We ran PBEsol on Hf2TiC3 (P-3m1) (on the lattice of Ta2TiC3) and found that its mean distance to the nearest neighbour is 2.185 Å and its mean distance from the Hf site to its 6 nearest neighbours is 2.225 Å.
We ran PBEsol on lithium fluoride (LiF) (+2% (111) biaxial strain, out-of-plane dimension fixed) and found that its mean distance to the nearest neighbour is 2.028 Å, its shortest distance from F to its first shell of neighbours is 2.028 Å and its longest distance from F to its first shell of neighbours is 2.028 Å.
We ran PBEsol on platinum (Pt) (+2.4% (001) biaxial strain, out-of-plane dimension fixed) and found that its mean distance to the nearest neighbour is 2.804 Å, its shortest distance from Pt to its first shell of neighbours is 2.804 Å and its longest distance from Pt to its first shell of neighbours is 2.837 Å.
We ran PBEsol on rhombohedral antimony (R-3m) (+2% (10-10) biaxial strain, out-of-plane dimension fixed) and found that its mean distance to the nearest neighbour is 2.929 Å, its shortest distance from Sb to its first shell of neighbours is 2.929 Å and its longest distance from Sb to its first shell of neighbours is 3.391 Å.